Computed values

crystal & case & method & remark & isotropic ¹⁷⁷Hf hyperfine coupling a [MHz] & axial ¹⁷⁷Hf hyperfine coupling b (A∥ = a + 2b) [MHz] \\
\hline
monoclinic hafnium oxide & Cu$_\text{i}$-Al$_\text{Hf}$, charge -1, spin 1/2, about C1 symmetry, nucleus: Hf with 7 O at 2.07 to 2.26 Å and 1 Cu at 2.71 Å, 2.71 Å from the atom with the most spin & HSE06 & hardly checked against measurements for such a metal; this charge is never the stable one; the orbital term is left out, and may be large; the isotropic part lacks core polarization & 1.73 & 4.44 \\